DFT results

Task: estimate the r2SCAN + SOC result for electrons as charge carriers in AgCu2SbSe4 (space group I-42m, #121) (remark: The undoped crystal's own electrons and holes change the coefficient by 10 μV/K or more up to 10²⁰ per cm³ at 300 K, up to 10²⁰ at 600 K and up to 10²¹ at 900 K, and the second set's often at heavier doping and lower temperature too. Those values, of which some even have their sign reversed, hang on the overlap, and on giving electrons and holes the same relaxation time. r2SCAN can close a real gap).
Answer: Seebeck coefficient at 600 K (doping 1e+18 per cm³) 9 μV/K, Seebeck coefficient at 600 K (doping 1e+19 per cm³) 1 μV/K, Seebeck coefficient at 600 K (doping 1e+20 per cm³) -57 μV/K and Seebeck coefficient at 600 K (doping 1e+21 per cm³) -66 μV/K